Computed values

- cubic scandium sesquioxide (space group Ia-3, #206), scandium-vacancy-assisted migration of scandium-site boron, path: the lowest for long-range travel, charge -3: DFT (PBEsol) (remark: not checked against measurements) migration barrier 2.61 eV
- amorphous In-Ga-Zn-O (In:Ga:Zn = 2:2:1), Ga atom (bonded to 4 O; 3.73 Å from the defect) at interstitial H (charge -1; as H on metal; nearest metals In at 1.8 Å, Ga at 2.7 Å, In at 2.9 Å, Ga at 3.3 Å and Ga at 3.7 Å): LAK on r2SCAN geometries (remark: such values missed their lab check; a learned potential made the glass; usually not the lowest form at this charge; includes a lasting rearrangement of the glass) C_Q(⁷¹Ga) 9.1 MHz